Ta vacancy in a stack of amorphous HfO2 between TaN(001) electrodes with 4.8 more O per nm², outermost electrode layer at interface 1, site coordinated by 5 N + 1 O, 8.0×10¹³ cm⁻² | r2SCAN meta-GGA (remark: one site in one model) | shortest cross-vacancy distance d_O–N: 2.64 angstrom